We ran DFT-HSE06 on Pb substituting for In in Ti4InN (P21/m) (1 in 4) and found that its density of states N(E) averaged over approximately EF ± 0.4 eV is 0.570 states/eV per atom.

We ran r2SCAN+SOC on A15 Ti3Ir (Pm-3n) and found that its density of states N(E) averaged over approximately EF ± 0.4 eV is 1.221 states/eV per atom.

When a neutral Sb monovacancy (V_{Sb}) (site 2 of 5) in Ga6PSb5 (Pm) (supercell size: 24 atoms) is calculated with r2SCAN+D3(BJ)-ATM, the density of states N(E) averaged over approximately EF ± 0.4 eV is 0.114 states/eV per atom.

We ran DFT-r2SCAN on the Y-Pd-Al compound YPd5Al (P4/mmm) and found that its density of states N(E) averaged over approximately EF ± 0.4 eV is 0.339 states/eV per atom.